Simulation summary

La$_{3}$AsS$_{3}$ in P2$_{1}$/m, No. 11, uniaxial strain ∥ [001]: -0.8%; HSE06; longest distance from La to its first shell of neighbours 3.153 Å; mean transverse strain 0.220 %